Simulation summary

Formula	Space group	Functional	Remark	Mixing energy relative to Ta$_{2}$MoC$_{3}$ and Ta$_{2}$NbC$_{3}$ in the C2/m structure [meV/atom]
Ta4NbMoC6	Cm	r²SCAN	doubtful: the cell and its end members may not have kept one structure	-3.563